According to HSE06 on r2SCAN geometries, an O atom (bonded to 1 In, 1 Ga and 2 Zn; 3.12 Å from the defect) at interstitial H (charge +1; as a hydroxyl; nearest metals Ga at 2.4 Å, Zn at 2.5 Å, Ga at 2.7 Å, Ga at 3.4 Å and Zn at 3.5 Å) in reduced-density amorphous InGaZnO4 (ρ = 5.24 g cm⁻³) (remark: such values missed their lab check; a learned potential made the glass; the sign means little, as η is near 1) has a ¹⁷O quadrupole coupling constant (C_Q) of -1.67 MHz.